r2SCAN+rVV10 predicts that BaYS2F [P4/mmm] has a VB1–VB2 splitting of 1.16 eV.
r2SCAN gives Cs2I4O11 [P21/c] a VB1–VB2 splitting of 0.02 eV.